{"compound": "MgO", "system": "technetium substitutional on magnesium, charge +2, spin 3/2, about Oh symmetry, nucleus: Mg with 6 O at 2.05 to 2.15 Å, 3.04 Å from the atom with the most spin, mean of 12 alike", "method": "HSE06", "remark": "the isotropic part lacks core polarization", "isotropic ²⁵Mg hyperfine coupling a [MHz]": -0.55, "axial ²⁵Mg hyperfine coupling b (A∥ = a + 2b) [MHz]": -0.17}